DFT results

La2AlP3 (C2/c); r2SCAN; effective mass of holes at an angle of 18° to [101]: 0.31 m_e; effective mass of holes at an angle of 23° to [10−1]: 0.69 m_e; m$_{h}$* (∥ b): 1.5 m_e
trigonal Gd$_{2}$GeAt$_{2}$ (P-3m1); r2SCAN+rVV10; valence-band hole effective mass within the ab plane: 0.64 m_e; hole effective mass along c: 6.6 m_e